monoclinic ZnGaInO$_{4}$ (P2/m), iridium dopant on a gallium site, Ga and Zn ordered in rows, charge +3, spin 1/2, about Cs symmetry, nucleus: Zn with 4 O at 1.92 to 2.22 Å, 3.46 Å from the atom with the most spin, mean of 2 alike by r2SCAN on HSE06 geometries → quadrupole coupling constant of ⁶⁷Zn 36.6 MHz, N↑ − N↓ in the atom's Voronoi cell 0.000 electrons
ZnO, oxygen self-interstitial, charge +1, spin 1/2, about C1 symmetry, nucleus: Zn with 4 O at 1.91 to 2.07 Å, 2.07 Å from the atom with the most spin, mean of 2 alike by PBEsol on HSE06 geometries → quadrupole coupling constant of ⁶⁷Zn 37.0 MHz, N↑ − N↓ in the atom's Voronoi cell 0.011 electrons
Si, zinc-zinc pair ($\mathrm{Zn_{Si}}$–$\mathrm{Zn_{Si}}$), charge 0, spin 1, about D3d symmetry, nucleus: Zn with 3 Si at 2.38 Å and 1 Zn at 2.80 Å, part of the defect, 2.38 Å from the atom with the most spin, mean of 2 alike by DD-PBE0 on HSE06 geometries (remark: the ground state is unsure; probably depends on the cell's size) → quadrupole coupling constant of ⁶⁷Zn 52.0 MHz, N↑ − N↓ in the atom's Voronoi cell 0.103 electrons
alpha-Al$_{2}$O$_{3}$, zinc dopant on an aluminum site, charge +1, spin 1, about C3 symmetry, nucleus: Zn with 6 O at 1.93 to 2.08 Å, part of the defect, 2.08 Å from the atom with the most spin by DD-PBE0 on HSE06 geometries → quadrupole coupling constant of ⁶⁷Zn 9.68 MHz, N↑ − N↓ in the atom's Voronoi cell 0.157 electrons